Relaxed structures from a DFT study of a Si vacancy near the interface of Al2O3 on Si(001)

They can include metastable forms and reference structures, such as a clean host or a free molecule. Learned potentials proposed many of the starting structures, and made any amorphous part.

A periodic cell (Al54H4O93Si103, charge -2), relaxed in r2SCAN:
254
Lattice="10.8885 0 0 0 10.8885 0 0.0498 0.3116 31.9149" pbc="T T T"
O 1.382 4.241 0.082
O 3.983 7.117 0.133
Si 5.951 10.448 0.526
Si 8.33 2.602 0.568
Si 0.181 5.312 0.56
Si 5.057 5.944 0.554
Si 10.657 0.47 0.703
Si 2.504 3.203 0.747
Si 7.683 8.784 0.686
Si 2.991 8.276 0.751
Si 1.326 6.986 1.841
Si 6.816 1.368 1.864
Si 9.502 4.195 1.913
Si 6.743 6.997 1.886
Si 9.447 9.73 1.912
Si 1.369 1.573 2.012
Si 4.055 4.368 2.012
Si 4.251 9.706 2.042
Si 5.463 2.869 3.192
Si 8.143 5.618 3.216
Si 10.868 8.344 3.214
Si 2.777 0.182 3.291
Si 2.657 5.689 3.349
Si 8.153 0.17 3.383
Si 10.831 2.888 3.372
Si 5.482 8.298 3.423
Si 4.097 1.575 4.646
Si 6.791 4.249 4.605
Si 9.498 6.997 4.612
Si 1.343 9.706 4.614
Si 9.498 1.536 4.738
Si 1.327 4.285 4.689
Si 4.042 6.99 4.729
Si 6.824 9.68 4.753
Si 5.426 0.195 6.043
Si 10.875 0.157 6.04
Si 2.713 2.915 6.022
Si 8.123 2.921 6.046
Si 5.424 5.593 6.02
Si 10.855 5.657 6.023
Si 2.686 8.376 6.04
Si 8.186 8.325 6.073
Si 1.361 1.526 7.383
Si 6.763 1.56 7.427
Si 4.057 4.27 7.41
Si 9.507 4.282 7.387
Si 1.328 7.023 7.405
Si 6.783 6.969 7.399
Si 4.052 9.723 7.409
Si 9.502 9.719 7.445
Si 10.872 2.892 8.726
Si 2.7 0.177 8.785
Si 8.096 0.188 8.815
Si 5.39 2.905 8.791
Si 8.153 5.627 8.759
Si 2.707 5.66 8.76
Si 5.421 8.35 8.767
Si 10.888 8.392 8.789
Si 9.525 1.536 10.128
Si 1.359 4.25 10.076
Si 6.793 4.265 10.113
Si 9.501 7.032 10.097
Si 4.038 1.532 10.166
Si 4.069 7.016 10.162
Si 1.348 9.729 10.194
Si 6.687 9.726 10.223
Si 10.87 5.631 11.382
Si 2.64 2.864 11.487
Si 8.128 2.884 11.469
Si 5.484 5.65 11.488
Si 8.155 8.378 11.498
Si 10.899 0.251 11.553
Si 2.746 8.406 11.566
Si 5.266 0.175 11.665
Si 4.161 4.161 12.729
Si 9.433 4.383 12.733
Si 1.351 6.933 12.756
Si 6.814 1.5 12.882
Si 6.802 7.063 12.895
Si 9.529 9.718 12.879
Si 1.363 1.557 12.977
Si 3.765 9.845 13.242
Si 10.772 3.039 14.028
Si 2.829 5.55 13.985
Si 5.494 2.873 14.227
Si 8.23 5.688 14.249
Si 0.072 8.333 14.158
Si 5.439 8.487 14.207
Si 8.167 0.164 14.312
Si 1.911 9.639 14.91
Si 1.466 4.207 15.309
Si 4.251 6.846 15.316
Si 4.218 1.297 15.408
Si 9.655 1.592 15.522
Si 6.961 4.151 15.551
Si 9.652 6.999 15.666
Si 6.79 9.685 15.768
Si 0.875 0.587 15.923
Si 2.365 2.305 16.382
Si 2.768 8.117 16.523
Si 0.576 5.84 16.7
Si 5.814 5.811 16.679
Si 8.018 8.096 17.034
Si 5.66 0.505 17.058
Si 8.121 2.67 17.056
O 1.574 7.102 17.105
O 6.914 6.882 17.339
H 0.745 10.982 17.372
O 7.078 1.381 17.547
H 5.02 5.306 17.813
O 3.576 8.767 17.766
O 2.188 2.338 18.074
O 0.491 5.08 18.168
O 8.547 8.724 18.431
O 8.403 3.327 18.495
O 5.26 0.406 18.727
Al 1.631 0.827 19.103
Al 1.112 3.598 19.118
O 1.479 10.013 19.293
Al 7.054 0.879 19.388
Al 3.726 8.277 19.404
O 2.542 4.63 19.547
O 8.815 0.587 19.612
O 0.373 2.026 19.58
O 5.425 7.605 19.599
Al 1.184 6.017 19.708
O 7.944 5.598 19.849
O 5.46 4.668 19.852
Al 8.669 9.63 19.934
Al 6.279 6.147 19.992
O 2.269 7.449 19.982
Al 7.68 3.761 20.116
O 10.717 7.176 20.098
O 6.631 2.287 20.317
Al 0.867 8.751 20.336
Al 4.448 0.223 20.351
O 2.896 1.064 20.403
O 6.937 10.168 20.353
Al 3.927 4.396 20.545
O 0.326 4.63 20.531
Al 9.889 1.598 20.574
Al 9.136 6.627 20.678
O 4.286 9.415 20.656
O 10.18 9.589 20.823
Al 6.015 8.721 20.942
O 8.092 8.086 21.084
O 9.117 3.121 21.161
O 4.139 3.012 21.618
O 6.136 6.581 21.767
O 5.223 0.727 21.892
O 10.648 0.924 22.012
Al 2.81 1.862 21.985
Al 5.869 2.489 22.035
O 3.425 5.469 21.981
O 6.962 4.034 22.055
Al 10.449 4.402 22.085
O 1.398 9.18 22.106
O 9.112 5.682 22.215
O 1.539 3.079 22.37
Al 10.679 10.027 22.497
Al 4.674 6.443 22.715
O 6.201 9.118 22.721
O 7.374 1.649 22.908
Al 2.19 4.616 22.943
Al 8.233 8.425 22.865
Al 6.667 10.912 22.863
Al 8.344 3.096 22.961
O 0.735 5.575 23.029
Al 7.243 5.561 23.067
O 3.994 7.933 23.248
O 10.014 8.294 23.189
O 2.2 0.862 23.299
O 8.34 10.192 23.251
O 10.087 3.159 23.439
Al 2.44 8.728 23.396
Al 0.449 1.809 23.473
Al 10.918 6.959 23.915
O 7.672 7.136 23.942
O 5.308 2.73 23.961
O 5.499 5.567 23.975
Al 4.996 9.158 24.248
O 10.757 10.81 24.227
O 7.968 4.338 24.303
O 2.996 4.136 24.425
O 5.729 10.814 24.473
O 1.479 7.803 24.566
Al 4.763 4.203 24.689
O 3.199 9.718 24.726
Al 9.14 10.466 24.82
Al 2.155 0.428 25.056
Al 5.09 1.414 25.067
O 1.057 2.043 25.27
O 10.273 6.144 25.345
Al 8.884 5.058 25.578
Al 7.412 7.671 25.62
O 5.725 8.285 25.635
O 3.458 1.556 25.674
O 8.57 9.031 25.703
Al 2.336 3.138 25.829
O 8.551 0.588 26.181
Al 2.02 8.444 26.171
O 7.739 6.101 26.438
O 1.445 10.226 26.431
O 4.514 4.339 26.474
O 5.878 2.001 26.56
O 1.861 4.892 26.584
O 3.485 7.436 26.748
O 9.879 4.223 26.808
Al 0.291 5.753 26.905
Al 3.42 5.702 27.049
Al 7.36 1.365 27.176
O 0.813 7.528 27.172
Al 5.204 8.117 27.409
Al 8.235 9.755 27.355
O 2.758 2.875 27.711
Al 4.74 2.864 27.674
O 7.248 8.297 27.684
Al 0.419 10.871 27.737
O 9.946 9.733 27.949
Al 9.674 2.985 27.993
O 7.962 2.654 28.168
Al 7.621 6.597 28.162
O 7.062 10.891 28.23
O 10.617 1.529 28.33
O 5.659 6.541 28.255
O 4.693 9.431 28.372
O 9.439 6.903 28.529
Al 10.653 8.142 28.471
O 0.51 5.245 28.678
O 4.44 1.358 28.784
Al 1.907 4.205 28.802
O 3.327 5.278 28.829
O 1.796 10.955 28.943
Al 2.709 1.552 28.953
O 5.608 3.784 28.956
Al 5.458 10.754 29.134
O 7.96 5.235 29.287
Al 5.003 5.408 29.422
Al 7.292 3.644 29.528
Al 9.814 5.425 29.621
O 9.896 3.527 29.679
O 1.642 2.722 29.861
O 0.561 8.603 29.879
Al 10.852 2.102 30.191
Al 1.38 9.968 30.393
O 5.676 10.914 30.858
O 0.379 0.464 31.047
O 5.488 5.591 31.047
O 7.519 3.179 31.155
O 10.268 6.027 31.176
H 8.142 8.717 31.211
O 2.589 9.638 31.525
H 3.352 2.874 31.577
O 9.758 2.017 31.894

A periodic cell (Al54H4O93Si103, charge -1, net moment 1 μB), relaxed in r2SCAN:
254
Lattice="10.8885 0 0 0 10.8885 0 0.0498 0.3116 31.9149" pbc="T T T"
O 1.419 4.261 0.066
O 4.018 7.139 0.146
Si 0.211 5.323 0.546
Si 5.983 10.458 0.514
Si 8.355 2.61 0.57
Si 5.084 5.955 0.553
Si 10.684 0.472 0.703
Si 2.539 3.219 0.728
Si 7.717 8.796 0.672
Si 3.016 8.294 0.752
Si 1.353 6.994 1.837
Si 6.842 1.375 1.864
Si 9.537 4.205 1.907
Si 6.782 7.008 1.873
Si 9.477 9.733 1.911
Si 1.411 1.584 1.993
Si 4.083 4.378 2.009
Si 4.286 9.731 2.034
Si 5.495 2.883 3.191
Si 8.184 5.633 3.209
Si 0.013 8.352 3.214
Si 2.827 0.214 3.29
Si 2.686 5.698 3.343
Si 8.184 0.175 3.375
Si 10.877 2.898 3.356
Si 5.514 8.31 3.403
Si 6.827 4.264 4.594
Si 9.533 7.004 4.62
Si 1.407 9.711 4.588
Si 9.546 1.539 4.712
Si 4.131 1.617 4.67
Si 1.361 4.295 4.687
Si 4.081 7.001 4.712
Si 6.851 9.688 4.739
Si 0.064 0.168 5.992
Si 5.462 0.204 6.032
Si 8.176 2.932 6.011
Si 5.458 5.612 6.011
Si 0.013 5.662 6.029
Si 2.732 8.376 6.032
Si 2.755 2.979 6.063
Si 8.2 8.33 6.067
Si 1.402 1.539 7.37
Si 6.824 1.574 7.383
Si 9.54 4.285 7.375
Si 1.395 7.012 7.416
Si 6.792 6.972 7.411
Si 4.097 9.721 7.398
Si 9.596 9.71 7.364
Si 4.092 4.374 7.472
Si 8.242 0.204 8.695
Si 0.036 2.914 8.716
Si 5.444 2.931 8.739
Si 8.177 5.622 8.747
Si 2.716 0.149 8.76
Si 0.028 8.359 8.752
Si 5.433 8.36 8.802
Si 2.787 5.815 8.923
Si 6.904 9.714 10.038
Si 4.116 1.511 10.058
Si 9.556 1.555 10.1
Si 1.398 4.28 10.073
Si 6.796 4.287 10.103
Si 9.562 6.978 10.082
Si 1.376 9.66 10.14
Si 4.068 7.332 10.506
Si 5.518 0.151 11.37
Si 2.74 2.853 11.392
Si 0.027 5.615 11.428
Si 8.205 8.319 11.447
Si 10.886 0.134 11.472
Si 8.133 2.874 11.468
Si 5.497 5.68 11.516
Si 4.2 9.367 12.328
Si 1.472 7.02 12.581
Si 4.149 4.173 12.715
Si 9.55 4.245 12.725
Si 1.427 1.455 12.781
Si 6.816 1.455 12.836
Si 6.959 6.923 12.895
Si 9.525 9.654 12.862
Si 2.865 10.744 13.841
Si 2.762 5.548 13.935
Si 5.524 8.387 14.034
Si 10.87 2.882 14.057
Si 10.902 8.176 14.082
Si 5.422 2.811 14.158
Si 8.296 5.506 14.262
Si 8.144 11.005 14.271
Si 4.143 6.94 15.205
Si 1.473 4.159 15.334
Si 1.43 9.589 15.285
Si 4.075 1.304 15.427
Si 9.499 1.615 15.516
Si 6.796 4.149 15.537
Si 9.616 6.903 15.676
Si 6.754 9.632 15.684
Si 0.476 0.534 16.343
Si 2.17 2.201 16.489
Si 5.66 5.878 16.622
Si 2.676 8.094 16.577
Si 0.538 5.759 16.732
Si 7.94 2.69 17.023
Si 7.965 8.05 17.007
Si 5.577 0.375 17.052
O 1.598 6.964 17.166
O 6.832 6.862 17.294
O 6.947 1.342 17.487
H 4.845 5.368 17.743
H 0.229 0.218 17.784
O 3.587 8.695 17.764
O 2.226 2.275 18.167
O 0.441 4.993 18.19
O 8.492 8.715 18.387
O 8.262 3.302 18.465
O 5.182 0.34 18.706
Al 1.628 0.806 19.227
Al 1.103 3.579 19.192
O 1.526 9.98 19.279
Al 7.016 0.863 19.368
Al 3.72 8.254 19.423
O 2.543 4.622 19.537
O 8.781 0.583 19.577
O 0.36 2.015 19.632
O 5.424 7.598 19.582
Al 1.179 6.005 19.706
O 5.467 4.654 19.812
O 7.933 5.595 19.834
Al 8.644 9.615 19.907
Al 6.271 6.144 19.983
O 2.259 7.432 19.992
Al 7.603 3.755 20.116
O 10.702 7.163 20.071
O 6.576 2.253 20.309
Al 0.864 8.736 20.337
O 6.903 10.149 20.309
Al 4.441 11.071 20.388
O 2.895 1.026 20.477
Al 3.933 4.39 20.538
Al 9.841 1.587 20.583
O 0.342 4.626 20.564
Al 9.122 6.619 20.672
O 4.278 9.377 20.685
O 10.174 9.592 20.78
Al 6.018 8.692 20.95
O 9.071 3.115 21.13
O 8.08 8.088 21.07
O 4.144 3.007 21.611
O 6.116 6.587 21.754
O 5.212 0.704 21.918
O 10.619 0.91 22.007
Al 2.833 1.86 22.038
Al 5.854 2.47 22.05
O 6.934 4.027 22.041
O 3.42 5.462 21.969
Al 10.438 4.415 22.105
O 1.38 9.177 22.096
O 9.094 5.674 22.204
O 1.548 3.065 22.381
Al 10.65 10.014 22.487
Al 4.659 6.442 22.717
O 6.213 9.11 22.724
O 7.367 1.643 22.899
Al 8.332 3.093 22.944
Al 2.183 4.613 22.944
Al 8.213 8.422 22.867
Al 6.664 10.905 22.89
O 0.727 5.574 23.038
Al 7.228 5.554 23.07
O 3.984 7.935 23.247
O 10.001 8.282 23.162
O 8.347 10.192 23.241
O 2.19 0.842 23.314
O 10.077 3.148 23.412
Al 2.43 8.742 23.394
Al 0.44 1.791 23.473
Al 10.911 6.965 23.922
O 7.662 7.127 23.94
O 5.297 2.714 23.961
O 5.493 5.554 23.962
O 10.752 10.803 24.219
O 7.964 4.331 24.289
Al 4.985 9.15 24.262
O 2.997 4.127 24.416
O 5.73 10.805 24.489
O 1.467 7.816 24.561
Al 4.759 4.193 24.692
O 3.199 9.717 24.732
Al 9.138 10.468 24.82
Al 2.149 0.427 25.073
Al 5.083 1.405 25.083
O 1.049 2.044 25.266
O 10.26 6.143 25.342
Al 8.876 5.048 25.576
Al 7.408 7.663 25.626
O 5.719 8.271 25.634
O 3.451 1.556 25.683
O 8.563 9.03 25.691
Al 2.323 3.144 25.833
O 8.55 0.591 26.174
Al 2.015 8.44 26.175
O 7.729 6.087 26.434
O 1.438 10.222 26.432
O 4.508 4.337 26.474
O 5.879 2.004 26.562
O 1.857 4.899 26.556
O 3.48 7.432 26.749
O 9.876 4.214 26.801
Al 0.287 5.745 26.901
Al 3.407 5.698 27.049
Al 7.362 1.365 27.177
O 0.808 7.521 27.167
Al 5.198 8.109 27.411
Al 8.232 9.749 27.35
O 2.746 2.882 27.718
Al 4.738 2.865 27.678
O 7.252 8.286 27.67
Al 0.415 10.864 27.744
O 9.941 9.725 27.945
Al 9.676 2.981 27.995
O 7.963 2.648 28.174
Al 7.621 6.587 28.16
O 7.061 10.884 28.22
O 10.618 1.523 28.334
O 5.66 6.538 28.256
O 4.695 9.427 28.372
O 9.441 6.893 28.522
Al 10.652 8.136 28.469
O 0.514 5.232 28.671
O 4.438 1.355 28.778
Al 1.909 4.198 28.835
O 3.325 5.276 28.831
O 1.798 10.949 28.94
Al 2.707 1.547 28.951
O 5.607 3.782 28.961
Al 5.46 10.753 29.129
O 7.963 5.229 29.289
Al 5.003 5.407 29.423
Al 7.293 3.64 29.534
Al 9.818 5.42 29.619
O 9.902 3.523 29.681
O 1.647 2.71 29.878
O 0.567 8.599 29.873
Al 10.853 2.093 30.192
Al 1.389 9.96 30.39
O 5.698 10.925 30.849
O 0.385 0.455 31.046
O 5.495 5.596 31.045
O 7.536 3.184 31.162
O 10.287 6.029 31.168
H 8.183 8.73 31.2
O 2.603 9.642 31.52
H 3.395 2.904 31.556
O 9.781 2.021 31.9

A periodic cell (Al54H4O93Si103, charge -1, net moment 1 μB), relaxed in r2SCAN:
254
Lattice="10.8885 0 0 0 10.8885 0 0.0498 0.3116 31.9149" pbc="T T T"
O 1.419 4.194 0.08
O 4.011 7.063 0.134
Si 5.984 10.393 0.521
Si 8.354 2.557 0.564
Si 0.216 5.262 0.56
Si 5.089 5.892 0.55
Si 10.686 0.423 0.692
Si 2.538 3.147 0.741
Si 3.018 8.222 0.749
Si 7.717 8.726 0.674
Si 1.365 6.925 1.848
Si 6.854 1.307 1.863
Si 9.541 4.135 1.913
Si 6.784 6.936 1.877
Si 9.485 9.671 1.899
Si 1.407 1.512 2.004
Si 4.095 4.306 2.005
Si 4.29 9.637 2.043
Si 5.5 2.804 3.189
Si 8.18 5.554 3.212
Si 0.016 8.285 3.211
Si 2.821 0.118 3.284
Si 2.699 5.619 3.349
Si 8.195 0.103 3.377
Si 10.873 2.821 3.369
Si 5.521 8.219 3.422
Si 4.139 1.506 4.647
Si 6.836 4.174 4.601
Si 9.538 6.929 4.605
Si 1.399 9.632 4.607
Si 9.55 1.458 4.736
Si 1.375 4.208 4.688
Si 4.097 6.895 4.74
Si 6.863 9.609 4.741
Si 0.055 0.083 6.034
Si 5.471 0.12 6.036
Si 2.76 2.842 6.034
Si 8.17 2.843 6.036
Si 5.469 5.482 6.045
Si 0.013 5.583 6.009
Si 2.746 8.297 6.031
Si 8.217 8.25 6.062
Si 1.419 1.454 7.402
Si 6.821 1.475 7.421
Si 9.551 4.209 7.37
Si 1.4 6.924 7.384
Si 6.817 6.89 7.396
Si 4.105 9.647 7.406
Si 9.572 9.627 7.408
Si 4.117 4.137 7.465
Si 0.029 2.834 8.722
Si 8.19 5.542 8.743
Si 0.061 8.289 8.744
Si 8.191 0.108 8.766
Si 2.784 5.592 8.771
Si 5.462 8.272 8.77
Si 2.751 10.97 8.803
Si 5.441 2.726 8.869
Si 9.547 1.492 10.114
Si 1.42 4.18 10.069
Si 6.818 4.197 10.106
Si 9.597 6.912 10.051
Si 4.064 7.012 10.204
Si 1.39 9.608 10.162
Si 6.841 9.619 10.152
Si 4.136 1.257 10.306
Si 2.76 2.795 11.436
Si 0.054 5.569 11.4
Si 8.279 8.276 11.421
Si 0.024 0.136 11.474
Si 8.151 2.834 11.471
Si 5.524 5.627 11.456
Si 2.82 8.483 11.655
Si 5.492 10.677 11.828
Si 4.168 4.175 12.707
Si 9.503 4.295 12.725
Si 1.381 6.963 12.742
Si 1.392 1.495 12.833
Si 6.899 7.026 12.827
Si 6.836 1.445 12.876
Si 9.53 9.683 12.856
Si 5.565 8.796 13.747
Si 2.898 10.841 13.85
Si 2.861 5.601 13.972
Si 10.858 2.979 14.069
Si 5.445 2.845 14.174
Si 8.239 5.609 14.245
Si 10.875 8.269 14.159
Si 8.222 0.201 14.3
Si 4.198 7.268 14.985
Si 1.508 4.223 15.33
Si 1.431 9.718 15.299
Si 4.073 1.381 15.461
Si 9.516 1.729 15.547
Si 6.753 4.26 15.54
Si 6.786 9.727 15.634
Si 9.608 6.953 15.688
Si 0.482 0.642 16.384
Si 2.195 2.28 16.515
Si 5.626 6.101 16.486
Si 2.701 8.207 16.52
Si 0.573 5.828 16.713
Si 5.594 0.447 17.039
Si 7.922 2.792 17.028
Si 7.967 8.136 16.986
O 1.665 7.022 17.064
O 6.819 6.964 17.267
O 6.945 1.435 17.486
H 4.652 5.694 17.535
O 3.621 8.738 17.733
H 0.212 0.331 17.824
O 2.215 2.373 18.192
O 0.478 5.085 18.179
O 8.481 8.803 18.367
O 8.285 3.374 18.47
O 5.211 0.377 18.7
Al 1.625 0.868 19.223
Al 1.095 3.639 19.197
O 1.538 10.037 19.269
Al 7.019 0.914 19.364
Al 3.734 8.3 19.396
O 8.784 0.635 19.572
O 2.526 4.681 19.569
O 5.442 7.654 19.57
O 0.361 2.071 19.651
O 5.445 4.723 19.743
Al 1.181 6.059 19.717
O 7.938 5.643 19.833
Al 8.649 9.668 19.907
Al 6.274 6.19 19.965
O 2.264 7.488 19.961
Al 7.623 3.803 20.118
O 10.708 7.221 20.073
O 6.581 2.31 20.297
Al 0.875 8.793 20.325
O 6.915 10.206 20.332
Al 4.446 0.226 20.376
O 2.904 1.076 20.464
Al 3.941 4.443 20.525
O 0.302 4.685 20.544
Al 9.843 1.625 20.589
Al 9.133 6.658 20.674
O 4.282 9.42 20.669
O 10.183 9.647 20.773
Al 6.022 8.739 20.942
O 9.077 3.154 21.138
O 8.091 8.131 21.062
O 4.154 3.059 21.599
O 6.121 6.619 21.742
O 5.214 0.748 21.909
O 10.614 0.948 22.018
Al 2.84 1.91 22.024
Al 5.86 2.51 22.039
O 6.936 4.07 22.027
O 3.429 5.508 21.965
Al 10.444 4.451 22.104
O 1.387 9.215 22.09
O 9.097 5.712 22.206
O 1.548 3.115 22.358
Al 10.656 10.049 22.487
Al 4.67 6.479 22.713
O 6.219 9.143 22.717
O 7.373 1.678 22.882
Al 8.339 3.127 22.939
Al 2.194 4.653 22.935
Al 8.215 8.456 22.863
Al 6.673 10.939 22.873
O 0.737 5.613 23.024
Al 7.235 5.589 23.062
O 3.992 7.969 23.242
O 10.005 8.312 23.156
O 8.355 10.225 23.242
O 2.193 0.895 23.302
O 10.085 3.189 23.416
Al 2.436 8.771 23.388
Al 0.45 1.833 23.468
Al 10.913 6.993 23.919
O 7.664 7.159 23.935
O 5.305 2.744 23.952
O 5.499 5.586 23.958
O 10.768 10.82 24.223
O 7.963 4.358 24.28
Al 4.993 9.183 24.256
O 3.004 4.151 24.404
O 5.741 10.835 24.476
O 1.472 7.843 24.555
Al 4.765 4.222 24.683
O 3.206 9.756 24.711
Al 9.152 10.484 24.822
Al 2.148 0.45 25.06
Al 5.089 1.432 25.07
O 1.054 2.07 25.262
O 10.268 6.151 25.334
Al 8.883 5.059 25.57
Al 7.414 7.682 25.626
O 5.724 8.297 25.631
O 3.456 1.579 25.673
O 8.575 9.044 25.689
Al 2.335 3.164 25.825
O 8.562 0.602 26.179
Al 2.014 8.447 26.175
O 7.738 6.1 26.428
O 1.448 10.232 26.428
O 4.509 4.347 26.466
O 1.863 4.907 26.547
O 5.886 2.013 26.555
O 3.484 7.44 26.743
O 9.878 4.22 26.798
Al 0.292 5.744 26.896
Al 3.408 5.706 27.047
Al 7.365 1.369 27.176
O 0.811 7.522 27.162
Al 5.203 8.115 27.406
Al 8.242 9.756 27.351
O 2.757 2.886 27.718
Al 4.741 2.866 27.67
O 7.262 8.289 27.665
Al 0.428 10.86 27.747
O 9.95 9.724 27.948
Al 9.685 2.98 27.992
O 7.973 2.648 28.174
Al 7.629 6.588 28.159
O 7.066 10.887 28.22
O 10.63 1.52 28.331
O 5.668 6.543 28.256
O 4.699 9.427 28.372
O 9.448 6.889 28.529
Al 10.656 8.132 28.467
O 0.522 5.227 28.667
O 4.449 1.354 28.778
Al 1.917 4.194 28.841
O 3.329 5.279 28.829
Al 2.718 1.544 28.947
O 5.615 3.781 28.947
O 1.816 10.94 28.94
Al 5.467 10.748 29.132
O 7.971 5.224 29.288
Al 5.011 5.403 29.415
Al 7.296 3.636 29.535
Al 9.826 5.41 29.623
O 9.914 3.513 29.682
O 1.655 2.701 29.875
O 0.582 8.586 29.865
Al 10.862 2.079 30.19
Al 1.413 9.939 30.387
O 5.695 10.884 30.859
O 0.406 0.432 31.038
O 5.515 5.55 31.038
O 7.54 3.154 31.157
O 10.303 5.992 31.181
H 8.176 8.655 31.201
O 2.607 9.587 31.531
H 3.384 2.819 31.569
O 9.781 1.974 31.888
